Simulation summary

When FePdNi₄(100) surface (#12) (film thickness 11.3 Å) is calculated with r2SCAN, the electron work function is 4.42 eV. When Co₆GaAl₅(010) surface (#65) (film thickness 12.0 Å) is calculated with OFR2, the electron work function is 4.86 eV. We ran PBEsol on a (010)-oriented surface of silver difluoride (AgF₂) (#60) (film thickness 10.6 Å) and found that its electron work function is 7.22 eV. We ran TM on BaPdCuSb₂(100) surface (#129) (film thickness 9.3 Å) and found that its electron work function is 3.75 eV. We ran vdW-DF3-opt1 on a sheet of Ge2SbS3 (P21/m) (2 layers) and found that its electron work function is 5.30 eV. We ran PBEsol on V₂Pt₃Zn(110) surface (#123) (film thickness 7.7 Å) and found that its electron work function is 4.88 eV. We ran HSE06 on a (010) film of MnPdTe4 (about 8 Å thick ({11-20} on the underlying hexagonal axes)) and found that its electron work function is 4.79 eV. When TiPd(110) surface (#123) (film thickness 3.9 Å) is calculated with PBEsol, the electron work function is 4.02 eV. When a (11-20)-oriented surface of uranium diboride (UB₂) (#191) (film thickness 10.7 Å) is calculated with r2SCAN, the electron work function is 3.62 eV. Measurements on UB2 (P6/mmm) find a work function of 3.3 eV (thermionic emission). When BaCo₂Ga₅(100) surface (#71) (film thickness 4.0 Å) is calculated with r2SCAN, the electron work function is 2.88 eV. When a (001)-oriented film of MoCoGe (roughly 14 angstroms thick, using the ordered phase's crystallographic axes) is calculated with HSE06, the electron work function is 4.42 eV. When a (001)-oriented film of Rh₃Ni₄ (thickness ≈ 12 Å, indexed as {100} in the underlying cubic cell) is calculated with PBEsol+SOC, the electron work function is 5.27 eV. We ran PBEsol on a (110)-oriented surface of manganese mononitride (MnN) (#87) (film thickness 5.3 Å) and found that its electron work function is 5.30 eV. When Mo₃N₂(10-11) surface (#166) (film thickness 4.9 Å) is calculated with r²SCAN+rVV10, the electron work function is 4.56 eV. When Sc₅S₂(001) surface (#15) (film thickness 9.3 Å) is calculated with r2SCAN, the electron work function is 3.38 eV. We ran r2SCAN on NiCu₂Zn₃(110) surface (#123) (film thickness 5.6 Å) and found that its electron work function is 4.42 eV. When a (100)-oriented film of LuZnSn₂ (ca. 8 Å thick, outermost lutetium exchanged for scandium) is calculated with HSE06, the electron work function is 4.13 eV. We ran r2SCAN on Hf₂WSi₂(100) surface (#127) (film thickness 13.2 Å) and found that its electron work function is 4.12 eV. We ran HSE06 on Ta₅Rh₄Pt(101) surface (#123) (film thickness 8.4 Å) (remark: doubtful) and found that its electron work function is 4.05 eV. We ran LDA on RhPdZnAl(110) surface (#99) (film thickness 10.7 Å) and found that its electron work function is 5.11 eV. We ran HSE06 on the (110) surface of SnPtGe (F-43m) (11.0 Å film) and found that its electron work function is 4.65 eV. When the (101) surface of Ti4SiBi2 (I4/mcm) (4.4 Å film) is calculated with optB88-vdW, the electron work function is 4.19 eV. We ran r2SCAN on a (100)-oriented film of La₃Pd (thickness ≈ 7 Å) and found that its electron work function is 2.86 eV. When the (010) surface of RbO2 (C2/c) (9.0 Å film) is calculated with LDA, the electron work function is 3.78 eV. We ran r2SCAN on ScHf₂N₃(11-20) surface (#164) (film thickness 9.5 Å) and found that its electron work function is 3.15 eV. When Sr₃Ca₄Zn(110) surface (#123) (film thickness 13.7 Å) is calculated with LDA, the electron work function is 1.47 eV. When La₃Pd₂Ag(11-20) surface (#167) (film thickness 11.5 Å) is calculated with r²SCAN+D3(BJ)-ATM, the electron work function is 2.48 eV. We ran HSEsol on Zr₂Ni₂Sn(100) surface (#136) (film thickness 7.0 Å) and found that its electron work function is 3.67 eV. We ran r2SCAN on HfZrTa₂Si₂(100) surface (#107) (film thickness 9.5 Å) and found that its electron work function is 4.04 eV. When the (11-20) surface of AgIn3 (P-6m2) (9.7 Å film) is calculated with HSE06 (remark: doubtful: the cells may differ in a second way, such as a distortion that only some of them made, so their differences needn't come from the stated change), the electron work function is 3.94 eV. We ran rev-vdW-DF2 on a nanosheet of TaBSe (#166) (number of layers: 2) (remark: doubtful) and found that its electron work function is 4.85 eV. We ran PBEsol on BaSnBi₂(110) surface (#63) (film thickness 9.0 Å) and found that its electron work function is 2.83 eV.